Calculated properties

In3AlN4 in P3m1 | DFT (PBEsol) | calculated smallest direct gap 0.234 eV
Na$_2$ClI in #166 | DFT (PBE) | calculated smallest direct gap 3.317 eV
SnSi$_5$ in #44 | PET-OMat-S (machine-learned potential) | volume 22.5 Å³/atom
SnGeSi$_2$O$_8$ in #65 | SCAN | mean electron mass 0.30 m_e
Fe3Co2Ni in Cmmm, on the lattice of Fe3Co2Pd | DFT (PBEsol) | density of states within about 0.2 eV of the Fermi level 1.047 states/eV per atom | spin polarisation near the Fermi level -71.51 % | largest spin moment on one atom 2.845 μB
Fe$_2$CoPd in #123 | MACE-MPA-0 (machine-learned potential) | energy of formation -0.03 eV/atom
HfRhGe in #189, (0001) plane strained biaxially by -3% | r2SCAN meta-GGA | density of states within about 0.2 eV of the Fermi level 0.459 states/eV per atom | mean in-plane stress, positive in tension -9.566 GPa
ZnCd$_3$Se$_4$ in #215 | PET-OMat-S (machine-learned potential) | volume 28.2 Å³/atom